Computed values

At the r2SCAN with spin–orbit coupling level, sodium trisilicate [P2<sub>1</sub>/c] shows a valence spin splitting of 0.00 meV, a valence spin splitting coefficient α of 0.00 eV Å, a conduction spin splitting of 0.00 meV and a conduction spin splitting coefficient α of 0.00 eV Å.